Computed values

At the PBE0-D3(BJ)//ωB97X-D3(BJ) level, gaseous InMe2(OiPr) (name: isopropoxodimethylindium) (remark: not checked against measurements) shows an IP_vert of 8.72 eV, an adiabatic ionization potential of 7.92 eV, an electron affinity (adiabatic) of 0.55 eV and a negative-ion vertical detachment energy of 1.39 eV.
At the ωB97M-V//ωB97X-D3(BJ) level, gaseous InMe2(acac) (name: (acetylacetonato)dimethylindium) (remark: not checked against measurements) shows an IP_vert of 8.40 eV, an adiabatic ionization potential of 7.88 eV, an electron affinity (adiabatic) of 0.18 eV and a negative-ion vertical detachment energy of 0.58 eV.
According to r²SCAN-D4//ωB97X-D3(BJ), gaseous RuF2Cl2 (name: dichlorodifluororuthenium) (remark: not checked against measurements; a ground state's spin is unsure) has an IP_vert of 9.88 eV, an adiabatic ionization potential of 9.85 eV, a vertical EA of 2.96 eV and an electron affinity (adiabatic) of 4.33 eV.
At the PBE0-D3(BJ)//ωB97X-D3(BJ) level, gaseous AsH2(NHtBu) (name: (tert-butylamino)arsine) (remark: not checked against measurements) shows an IP_vert of 8.54 eV.
At the ωB97M-V//ωB97X-D3(BJ) level, gaseous HOCO (name: hydroxyformyl radical) (remark: not checked against measurements) shows an IP_vert of 10.11 eV, a vertical EA of 0.90 eV and a negative-ion vertical detachment energy of 2.10 eV.
According to B2GP-PLYP-D3(BJ)//ωB97X-D3(BJ), gaseous Nb(NtBu)H3 (name: (tert-butylimido)trihydridoniobium) (remark: not checked against measurements) has an IP_vert of 10.09 eV, an IP_ad (cation rearranges during geometry optimization) of 7.79 eV, a vertical EA of 0.37 eV, an electron affinity (adiabatic) of 0.84 eV and a negative-ion vertical detachment energy of 1.18 eV.
According to CCSD(T)//ωB97X-D3(BJ), gaseous WO(OMe)2 (name: dimethoxooxotungsten) (remark: not checked against measurements) has an IP_vert of 7.40 eV, an adiabatic ionization potential of 7.27 eV, an electron affinity (adiabatic) of 0.50 eV and a negative-ion vertical detachment energy of 1.20 eV.
At the B2GP-PLYP-D3(BJ)//ωB97X-D3(BJ) level, gaseous TeO2(OH) (name: hydroxodioxotellurium) (remark: not checked against measurements) shows an IP_vert of 10.77 eV, an IP_ad (cation rearranges during geometry optimization) of 9.32 eV, a vertical EA of 3.72 eV, an electron affinity (adiabatic) of 4.10 eV and a negative-ion vertical detachment energy of 4.37 eV.